First-principles data

formula	symmetry	case	functional	remark	result
lithium cadmium gallium selenide (LiCd2GaSe4)	I-42m	-	TASK	-	harmonic mean of the directional hole effective masses 0.472 m₀
Ta-Co-Al compound Ta2Co2Al	P4/mbm	-	DFT (PBEsol)	-	calculated Eg 0.0 eV
ordered Ge0.75Si0.25	Pmm2	(010) surface, hydrogen-terminated film, 6.5 Å thick	DFT (r2SCAN)	-	electron affinity 3.5 eV
Ir-Co-Zn compound Ir2CoZn	R3m	-	DFT (r2SCAN)	-	calculated Eg 0.0 eV
Nb-V-Ga compound Nb4VGa3	I4/mcm	(100) surface, 10.1 Å thick layer	MACE-MPA-0 (machine-learned potential)	-	surface energy per unit area 2.2 J/m^2
IrGe4	P3121	Au substituting for Ge (site 1 of 3), 1 in 24	DFT-LDA	-	density of states within about 0.4 eV of the Fermi energy 0.282 states/eV per atom
RuRh2	I4/mmm	(001) surface, 17.0 Å film	r²SCAN+SOC	-	surface energy per unit area 2.5 J/m^2
Bi2AsSe	R-3m	neutral bismuth vacancy (VBi), 28-atom cell, chemical potentials of the pure elements	SevenNet-0 (machine-learned potential)	doubtful: it relaxed to a cell whose proportions differ from the given one's by over 8%	ΔEf -0.6 eV